DFT results

Formula & Symmetry & System & Method & Result \\
\hline
Cu₂Mn₃PtSb₃ & P3m1, No. 156 & - & GGA-PBE & magnetic moment per atom 1.43 μB per atom \\
Mo₂N₃W & P3̄m1, No. 164 & +1.6% biaxial strain in the (0001) plane & GGA-PBEsol & N(E) within ~0.4 eV of EF 0.467 states/eV per atom; strain energy Es 10.74 meV atom⁻¹; ⟨σ∥⟩ (tension positive) 11.06 GPa \\